First-principles data

crystal  case  method  remark  IR intensity per cell with the field normal to the surface [km/mol]
amorphous SiO2 surface model (OH coverage = 4.1 nm⁻²)  band of the bend of OH bonded to Si (the higher in wavenumber of 2 such; one mode per cell) at the reacting site after the step O-H* + SiMe3(OMe) → O-SiMe2(OMe)* + CH4, slab model with a cell area of 1.5 nm²  r2SCAN+rVV10  not checked against measurements; one small patch, and a learned potential made the glass; the product may have lower forms  55